First-principles data

Within r²SCAN+rVV10 with HSE06 band edges, Cu(100)/1L-GaSe (remark: this method failed a lab check: a barrier's change between two contacts, against spectra) is found to have an electron barrier of 0.708 eV and a hole barrier of 2.28 eV.
TiN(001) on LiYF4(112) (scheelite structure) was studied in r²SCAN+rVV10 (remark: this method failed a lab check: a work of adhesion's change between two substrates), where its work of separation equals 0.64 J/m², its work of adhesion (at most twice the metal's surface energy) equals 0.64 J/m² and its contact angle equals 130 degrees.
Within DFT (r2SCAN), the a-ZrO2–largely disordered TlZn interface, with 2 interfacial O atoms per nm² (remark: a learned potential made the glass; this method failed its lab check) is found to have an effective work function of 4.346 eV.
Within r²SCAN+rVV10, CuTe(001) (Pmmn) grown on Ir4Si5(001) (P21/m) is found to have a work of separation of 0.86 J/m², a shortest distance across of 2.61 Å and a contact potential of 0.14 eV.
NbB on AlGaN2(0001) was studied in DFT (r2SCAN), where its interface energy equals 1.30 J/m².
Within DFT (r2SCAN), Mo_Ti at the TiC(111)/4H-SiC(000-1) interface (areal density 3.05 × 10¹⁴ cm⁻²) (remark: the cell has a built-in field; an idealized interface; this method failed its lab check on Si and Ge) is found to have an electron barrier of 0.59 eV and a hole barrier of 2.01 eV.
Within a dielectric-dependent hybrid with spin–orbit coupling, the junction between BiScO3 and KNbO3 (substrate: KNbO3(001)) (remark: this method failed a lab check: barrier for electrons) is found to have an electron barrier from the first layer into the second of -1.225 eV.
Within r²SCAN+rVV10, P-3m1 SnSe2(0001) on P4mm BaTiO3(100) is found to have a work of separation of 0.44 J/m² and a shortest distance across of 3.34 Å.
Ge→Ga substitution at the NiGe(212)/Ge(001) junction interface (areal density 1.55 × 10¹⁴ cm⁻²) was studied in DFT (r2SCAN) (remark: the Fermi level reaches a band edge; an idealized interface; this method failed its lab check), where its shift of the electron barrier (doped less clean) equals 0.01 eV.
BiTaO4(010) (Pnna) grown on InGaN2(010) (Pmc21) [wurtzite (10-10)] was studied in r²SCAN+rVV10, where its work of separation equals 1.21 J/m², its shortest distance across equals 2.21 Å and its interface dipole equals -1.52 eV.
Cu(100) (Fm-3m) grown on PtS2(0001) (P-3m1) was studied in r²SCAN+rVV10 (remark: this method failed a lab check: work of separation), where its work of separation equals 1.40 J/m².
Within r²SCAN with HSE06 band edges, crystalline NbZrN2 on amorphous HfO2 with 4.5 O/nm² between them (remark: a learned potential made the glass; doubtful) is found to have a hole barrier of 3.281 eV.
the interface between Ti and O-terminated diamond(111) was studied in DFT (r2SCAN), where its interface energy equals -5.97 J/m².
the MoSi2(001) (I4/mmm)/ZrOS(110) (P213) interface was studied in r²SCAN+rVV10 with HSE06 band edges (remark: this method failed a lab check: a barrier's change between two metals on one substrate), where its electron barrier equals 0.79 eV and its hole barrier equals 2.69 eV.
Within r²SCAN with HSE06's opening, a-SiO2/largely crystalline HfO2 with a dipole layer of mixed oxide, 75% Lu plus 25% P (remark: a learned potential made the glass) is found to have a calculated slab gap of 4.874 eV.
Within r²SCAN+rVV10, Im-3m V(110) on I-43d Bi4Ge3O12(110) is found to have a shortest distance across of 1.85 Å and an interface dipole of 0.48 eV.
a film of Rh(111) on ilmenite-structured MgTiO3(10−14) was studied in r²SCAN+rVV10 (remark: this method failed a lab check: a work of adhesion's change between two substrates), where its work of separation equals 1.17 J/m², its work of adhesion (at most twice the metal's surface energy) equals 1.17 J/m² and its contact angle equals 124 degrees.
YGa on GaAs(110) was studied in r²SCAN with HSE06 band edges (remark: this method failed its lab check), where its electron barrier equals 0.22 eV and its hole barrier equals 1.01 eV.
boron occupying the germanium site at the interface of GeO2 grown on (001)-oriented germanium (areal density 1.55 × 10¹⁴ cm⁻²) was studied in hybrid DFT (HSE06) (remark: includes band bending; a lone dopant may differ; an idealized interface; this method failed its lab check), where its potential step from the dopant (rise of GeO2's bands against Ge's) equals 0.38 eV.
a bilayer with MoxW1−xTe2 (x = 0.5) on top of MoTe2 was studied in HSE06 with r²SCAN's spin-orbit shift, where its calculated lower sheet's gap equals 1.367 eV and its calculated upper sheet's gap equals 1.286 eV.
Within r²SCAN+rVV10, Co(10-11) (P63/mmc) grown on NiWO4(010) (P2/c) (remark: this method failed a lab check: work of separation) is found to have a work of separation of 1.67 J/m².
Within a dielectric-dependent hybrid with spin–orbit coupling, the junction between β-AlGaO3 and β-(AlxGa1−x)2O3 (x = 0.25) (substrate: β-Al0.25Ga1.75O3(−201)) (remark: this method failed a lab check: barrier for holes) is found to have a hole barrier from the first layer into the second of -0.157 eV.
Within r²SCAN+rVV10, Ga2AsP(100) (P-4m2) [zincblende (110)] grown on Si(110) (Fd-3m) is found to have a work of separation of 2.80 J/m², a shortest distance across of 2.28 Å and an interface dipole of -0.19 eV.
Within r²SCAN with hybrid band edges, amorphous Ta0.9Ga0.1O2.4 on GaN (remark: a learned potential made the glass; this method failed a lab check: barrier for electrons) is found to have an electron barrier of 1.333 eV.